First-principles data

aqueous-phase [Fe(C3H2O4)2(H2O)2]−, octahedral, sextet, ligand bound by 4 carboxyl O; ligand, in any protonation state: malonate; ωB97M-V/SMD//B3LYP-D4 with no outer waters; lowest Wiberg bond order from Fe to the ligand's carboxyl O: 0.31; highest Wiberg bond order from Fe to the ligand's carboxyl O: 0.35; Wiberg bond order from Fe to water: 0.17